DFT results

Crystal & Symmetry & System & Theory & Remark & ⁶⁹Ga principal hyperfine coupling constant (smallest in magnitude) [MHz] & Intermediate-magnitude principal value of the ⁶⁹Ga hyperfine tensor [MHz] & Principal value of A(⁶⁹Ga) with the greatest magnitude [MHz] \\
\hline
wurtzite GaN & P63mc & K on Ga's site, charge +1, spin 3/2, about Cs symmetry, nucleus: Ga with 4 N at 1.93 to 1.95 Å, 1.95 Å from the atom with the most spin & HSE06 & a state with opposed spins is lower; the ground state is unsure; the isotropic part lacks core polarization & -29.1 & -29.6 & -30.4 \\